Formula  Space group  Method  Remark  Result
CaPb2S3  P-3m1  SevenNet-0 (machine-learned potential)  -  bulk modulus B_0 52 GPa
V2Co3Ni3  No. 47  r2SCAN  doubtful  mean atomic volume 10.9 Å^3/atom
rock-salt NpSe  -  HSE06  -  mean atomic volume 24.6 Å^3/atom
ordered SnZnTe0.75Se1.25  No. 8  BEEF-vdW  -  DOS near E_F (about ±0.4 eV) 0.114 states/eV per atom